{"compound": "trigonal SnMgBi2SeS4", "space_group": "P3m1", "method": "r²SCAN with the gap of HSE06, with independent particles", "film's extinction coefficient k at 365 nm": 2.29, "film's refractive index n at 365 nm": 4.39}
{"compound": "monoclinic Mo2BiLu3O12", "space_group": "P2/c", "method": "r²SCAN+U", "shear modulus [GPa]": 75, "Young's modulus [GPa]": 195}
{"compound": "ZnAl2GeN4", "space_group": "I-42m", "system": "(102) surface", "method": "r²SCAN", "ionization potential [eV]": 5.3}
{"compound": "tetragonal Sn3Ba5", "space_group": "I4/mcm", "system": "(112) slab, different surface termination", "method": "r²SCAN", "surface energy [J/m²]": 0.5}
{"compound": "GaVO4", "space_group": "C2/m", "method": "r²SCAN+U", "calculated band gap [eV]": 3.1}
{"compound": "cubic Lu2Ca3Si3O12", "space_group": "Ia-3d", "method": "r²SCAN", "electrons' distance to the next band at their edge [eV]": 1.05, "holes' least distance to the next band, among the states near their edge [eV]": 0.11, "hole mass in the lightest direction [mₑ]": 1.80, "hole mass in the heaviest direction [mₑ]": 1.80, "distance from the holes' edge to the other spin's [eV]": 0.00, "holes' distance to the next band at their edge [eV]": 0.19}
{"compound": "cubic SnCs4O4", "space_group": "P-43n", "system": "temperature: 300", "method": "Boltzmann equation in r²SCAN", "mean width of the phonons, as a share of their frequency, at 300 K by the Boltzmann equation in r2SCAN [%]": 15.50}
{"compound": "cubic HfLu3Te4", "space_group": "Pm-3m", "method": "r²SCAN+rVV10, for the best-conducting or the mean polarisation", "remark": "above a zero of ε1 at 2.61 eV that is too damped to count", "energy of the lowest plasmon for the best-conducting or the mean polarisation [eV]": 17.22}